Calculated properties

HSE06 + SOC run on Ge3Se2S in C2/m, electrons finished: thermopower S with 1e+18 carriers/cm³ at room temperature = -336 μV/K, thermopower S with 1e+19 carriers/cm³ at room temperature = -183 μV/K, thermopower S with 1e+20 carriers/cm³ at room temperature = -90 μV/K, thermopower S with 1e+21 carriers/cm³ at room temperature = -29 μV/K